{"compound": "Ti2ZnCdO6", "space_group": "No. 146", "method": "DFT-PBEsol", "length of lattice vector a [Å]": 5.161, "length of lattice vector c [Å]": 14.22, "theoretical density [g/cm3]": 5.611, "mean NN distance [Å]": 1.927, "shortest Zn–X distance (X in the first shell) [Å]": 2.035, "largest Zn–ligand distance in the first coordination shell [Å]": 2.240}